First-principles data

According to GAM, YLu3Cu4C4 in Cmmm (remark: doubtful: it includes the strain energy of another functional's geometry) has a formation energy of 0.36 eV/atom. At the HSE12s level, MgSc2Rh in P4/mmm shows a lowest optical phonon at the zone centre (negative if imaginary) of 131.6 cm⁻¹. At the r2SCAN level, rhombohedral Ti₃MoCu₃ in R3m, No. 160 shows a formation energy of 0.15 eV/atom. At the optPBE-vdW level, ZrNi2Si3 in I4/mmm shows a volume of 14.4 Å³/atom. At the PBEsol level, orthorhombic Ru₃Pd₃Al₅Sn in Cmm2, No. 35 shows a formation energy of -0.72 eV/atom. According to MACE-MPA-0 (machine-learned potential), tetragonal Fe₅Pt₃ in I4̄m2, No. 119 has a lowest optical phonon at the zone centre (negative if imaginary) of 80.46 cm⁻¹. According to r2SCAN, rhombohedral NiZn₂Cu₄ in R3m, No. 160 has a lattice constant a of 2.565 Å, a lattice constant c of 43.88 Å, a density of 8.840 g/cm³ and a mean distance to the nearest neighbour of 2.514 Å. At the PET-MAD-S 1.6+D3(BJ) (machine-learned potential) level, rhombohedral Au₈SF₆ in R3̄, No. 148 shows a shear modulus (Hill average) of 10.04 GPa, a Young's modulus (Hill average) of 29.07 GPa, an elastic constant C11 of 107.3 GPa, an elastic constant C12 of 90.67 GPa, an elastic constant C13 of 85.16 GPa and an elastic constant C33 of 99.02 GPa. At the SCAN level, PbLaN in P4/nmm (remark: doubtful: it includes the strain energy of another functional's geometry) shows a formation energy of -0.90 eV/atom. At the DD-RSH-CAM level, beta-oxygen (O) shows a calculated band gap of 11.00 eV. At the MGGAC level, monoclinic ordered Ta₀.₂₅Nb₀.₇₅CoP in Pm, No. 6 (+6.75% shear strain between [100] and [001]) (remark: doubtful: the average over energy may be far from the value at the Fermi level itself, and can even change the other way) shows a density of states within about 0.4 eV of the Fermi level of 0.667 states/eV per atom. According to PBEsol, orthorhombic ordered Sr₀.₅Ca₁.₅IrAgN in Fmmm, No. 69 has a volume of 19.5 Å³/atom.